Task: estimate the r²SCAN+rVV10 on rescaled r²SCAN geometries result for the bound Ar–vacancy pair, with the vacancy on the Ti site, in tetragonal TiAl₃ (I4/mmm) (remark: not checked against measurements; the lowest interstitial has a host atom off its site, which may take a high barrier to reach; in the undisturbed crystal it would dissolve less, bind to vacancies much more strongly and perhaps move faster).
Answer: log10 of the vacancies per host atom needed to trap half of the Ar (100 °C) -46.7, log10 of the vacancies per host atom needed to trap half of the Ar (400 °C) -25.9 and log10 of the vacancies per host atom needed to trap half of the Ar (800 °C) -16.3

Task: estimate the r²SCAN+rVV10 on rescaled r²SCAN geometries result for the bound Ar–vacancy pair, with the vacancy on the Al site, in tetragonal TiAl (P4/mmm) (remark: not checked against measurements; run without spin, though r2SCAN would give the crystal moments).
Answer: log10 of the vacancies per host atom needed to trap half of the Ar (100 °C) -64.2, log10 of the vacancies per host atom needed to trap half of the Ar (400 °C) -36.0 and log10 of the vacancies per host atom needed to trap half of the Ar (800 °C) -22.8